| Crystal | Case | Method | q_IAO(central Si) [e] | q_IAO(leaving Si) [e] |
|---|---|---|---|---|
| fourth transition state in the aqueous cleavage of the Si-Si bond of SiF3-SiH2F (a cluster model of silicon) by F⁻ | 3 further explicit waters, etchant at 1 mol/L, associative path; at this point: 2 H transfers | ωB97M-V/SMD//B3LYP-D4 | 2.07 | 0.36 |